| Compound | System | Functional | Remark | Voronoi spin population of the atom [electrons] |
|---|---|---|---|---|
| m-hafnia | tantalum at the hafnium position neighboring magnesium at the hafnium position, charge 0, spin 1/2, about C1 symmetry, nucleus: Hf with 7 O at 2.03 to 2.21 Å, 2.17 Å from the atom with the most spin | DD-PBE0 on HSE06 geometries | this charge is never the stable one | -0.012 |